First-principles data

BiSb$_3$Se$_4$Te$_2$ (Cm), 2D form, 1-layer | r2SCAN+D3(BJ) | mean nearest-neighbour distance: 2.813 angstrom | geometric thickness (center to center of the outermost atoms): 7.256 angstrom | lattice constant a: 4.114 angstrom | b lattice parameter: 7.171 angstrom
Ta$_4$Pt (I4/m), (100) facet, 10.6-Å-thick slab | LDA (remark: doubtful: it includes the strain energy of another functional's geometry) | surface energy γ: 2.79 J/m^2
Mg$_3$IrAu$_2$ (P4/mmm), (110) facet, 11.0-Å-thick slab | PET-OMat-S (machine-learned potential) | surface energy γ: 1.12 J/m^2
In5Ga3Te3Se5 (P1), neutral Te vacancy (site 3 of 3), 32-atom cell, from the pure elements | r2SCAN+D3(BJ) | ΔE$_f$: 2.13 eV